Simulation summary

formula & case & functional & remark & ground-state q_Bader(S) [e] & q_Bader(S) with the core hole (hole charge included) [e] & Bader electron gain ΔN of the adsorbate in response to core ionization (overestimates the transferred charge) \\
\hline
bare NiAl(110) & S atom (bonded to 2 O, and to Ni of the surface) of intact adsorbed SO2, coverage 1.08 per nm² & r2SCAN on r2SCAN+rVV10 geometries & - & 1.25 & 0.81 & 0.80 \\
pristine Ru(0001) & S atom (bonded to 2 C, and to Ru of the surface) of intact adsorbed thiophene, at a coverage of 0.99/nm² & r2SCAN on r2SCAN+rVV10 geometries & at best metastable, as a reacted form is lower & 0.10 & -0.08 & 0.84 \\